First-principles data

Calculations on PdRbCsH4 in I-4m2 with AM05 yield a hole mass (harmonic mean over directions) of 6.924 m_e, a shear modulus (Hill average) of 5.22 GPa, a Young's modulus (Hill average) of 13.62 GPa, a highest zone-centre vibration of the computed cell of 1856 cm⁻¹, an energy of mixing from Rb2PdH4 and Cs2PdH4 in the I4/mmm structure of 5.306 meV/atom and a Poisson's ratio (Hill average) of 0.305.
Calculations on Pt5TiP in P4/mmm with revTPSS yield a density of states within about 0.4 eV of the Fermi level of 0.620 states/eV per atom.
With PBEsol, we obtain for the point defect Sn_Sb in AlIn2P2Sb in Cm (site fraction 1/5) a calculated gap between filled and empty levels of 0.000 eV.
With PET-OMat-S (machine-learned potential), we obtain for the (100) facet of AgTaZr in P4/nmm (film thickness 6.8 Å) a surface energy of 1.8 J/m².
Calculations on iridium diboride in Pmmn with PBEsol yield a formation energy of -0.1 eV per atom.
With PBEsol+DMFT, we obtain for the point defect Bi_Ta in Heusler AlCo2Ta (site fraction 1/8) a largest lasting moment of a d shell in the paramagnet of 0.541 μB and a largest instantaneous moment of a d shell of 1.469 μB.
Calculations on CdMgSe2 in I-42d with PBEsol yield a hole mass (harmonic mean over directions) of 0.344 m_e, a shear modulus (Hill average) of 15.05 GPa, a Young's modulus (Hill average) of 40.99 GPa, an elastic constant C11 of 60.41 GPa, an elastic constant C12 of 43.53 GPa and an elastic constant C13 of 43.78 GPa.
With HSE06+D3, we obtain for a sheet of NbS2Br2 in C2/m (3 layers) an electron affinity of 3.7 eV.